DFT (PBE) predicts that the (10-11) surface plane of intermetallic RhCo [R-3m, #166] (6.7-Å-thick slab) has an electron work function of 4.50 eV.
DFT (PBE) predicts that the (001) surface of C54 TiSi2 [Fddd] (8.5 Å film) has an electron work function of 3.77 eV. As measured, TiSi2 (Fddd) has a work function of 3.95 eV.
DFT-LDA gives the (010) surface plane of marcasite chromium diantimonide (10.1-Å-thick slab) an electron work function of 4.73 eV.
vdW-DF-cx gives a (001) film of TiGeSi (thickness t ≈ 9 Å (ordered-cell indices), C substitution at the outermost Ge sites) an electron work function of 4.03 eV.
DFT-LDA gives the (110) surface plane of CsCl-type FeCo (11.9-Å-thick slab) an electron work function of 4.87 eV.
DFT (PBE) predicts that the (001) surface of SnGe [Pmma] (12.3 Å film, hydrogen-capped) has an electron work function of 4.49 eV.
DFT (PBE) gives the (100) surface of TaWSi4 [C2/m] (16.0 Å film) an electron work function of 4.31 eV.
r2SCAN+rVV10 gives a Pb substitutional on Ga in a sheet of AlGaTe2 (aluminum gallium telluride) (12.5% Pb-doped) an electron work function of 4.29 eV.
DFT (PBE) predicts that the (10-10) surface plane of dipalladium silicide [P-62m, #189] (16.8-Å-thick slab) has an electron work function of 4.57 eV. When Pd2Si (P-62m) is measured, the work function is 5.1 eV.
DFT (PBE) predicts that the (100) surface plane of Li2AuNiO4 (lithium gold nickel oxide) [I-4m2, #119] (6.5-Å-thick slab) has an electron work function of 4.82 eV.
optB88-vdW gives a sheet of zirconium(IV) telluride [P-3m1, #164] (1-layer) an electron work function of 5.06 eV.
DFT (PBE) gives a sheet of CrVO2Cl2 (remark: doubtful) an electron work function of 5.46 eV.